First-principles data

crystal; space group; functional; heat of formation [eV atom⁻¹]
Pb3WO6; R3; r2SCAN+rVV10; -1.73
ScNi2Sn; P63/mmc; r2SCAN; -0.52
K4SiSe4; P-421c; r2SCAN; -1.21
beta-NaMnO2; -; PBE+U; -1.97